| Compound | Symmetry | Case | Theory | Perpendicular strain ε_⊥ along the (001) normal [%] |
|---|---|---|---|---|
| LiBO2 | I-42d | +1.5% biaxial strain in the (001) plane | PBEsol | -1.668 |
| D022-Ga₃Ti | - | +1% biaxial strain in the (001) plane | PBEsol | -0.513 |